Computed values

Compound & Symmetry & Case & Method & Remark & Result \\
\hline
rubidium sodium silver selenide (RbNaAg2Se2) & P-3m1, #164 & - & GGA-PBEsol & - & bulk modulus 34 GPa \\
potassium barium tungsten oxide (K2BaW2O8) & R-3m, #166 & - & r²SCAN & - & highest zone-centre vibration of the computed cell 950.5 cm⁻¹ \\
PdP2O6 & Pmna & +1.5% uniaxial strain along [100] & GGA-PBEsol & - & lowest optical phonon at the zone centre (negative if imaginary) 47.33 cm⁻¹ \\
Sn5GeC4 & Imm2, #44 & - & GGA-PBEsol & - & volume 17.9 Å³ per atom \\
Ga2SSe2 & Cm, #8 & - & GGA-PBEsol & without LO-TO splitting & highest zone-center phonon frequency 325 cm⁻¹ \\
intermetallic Ru3AgNi2 & P3m1, #156 & - & GGA-PBEsol & - & density 11.20 g/cm³; mean distance to the nearest neighbour 2.537 Å; lattice constant a 2.671 Å; lattice constant c 12.68 Å; mean distance from the Ag site to its 12 nearest neighbours 2.726 Å \\
trigonal BaSi2 & P-3m1 & -1.5% biaxial strain in the (0001) plane & PBEsol+D3 & - & density of states within about 0.2 eV of the Fermi level 0.340 states/eV per atom; mean Fermi velocity 6.105 10⁵ m/s; energy relative to the unstrained cell 4.682 meV/atom; mean in-plane stress, positive in tension -2.196 GPa \\
Ti2ZrS5Se & P3m1, #156 & - & DFT-LDA & - & density of states within about 0.2 eV of the Fermi level 0.169 states/eV per atom \\
barium scandium titanium oxide (Ba2ScTiO6) & Fm-3m, #225 & - & r²SCAN & - & density of states within about 0.2 eV of the Fermi level 0.678 states/eV per atom \\
Ga4B2N4AsP & Cm, #8 & - & WC & doubtful: it includes the strain energy of another functional's geometry & formation energy -0.37 eV per atom \\
Ti2Mo2Se5Te3 & P3m1, #156 & - & vdW-DF-cx & - & density of states within about 0.4 eV of the Fermi level 0.400 states/eV per atom \\
CsCl-type PdCu & - & -1.5% biaxial strain in the (111) plane, other dimensions held & MEAM (force field) & - & energy relative to the unstrained cell 7.367 meV/atom; mean in-plane stress, positive in tension -6.455 GPa \\